{"compound": "Sc2Pb", "space_group": "P63/mmc", "method": "GGA-PBEsol", "electronic density of states near the Fermi level (within about 0.2 eV) [states/eV per atom]": 1.641}
{"compound": "trigonal HfMoS3Te", "space_group": "P3m1", "system": "at a pressure of 4 GPa", "method": "LDA", "electronic density of states near the Fermi level (within about 0.2 eV) [states/eV per atom]": 0.648}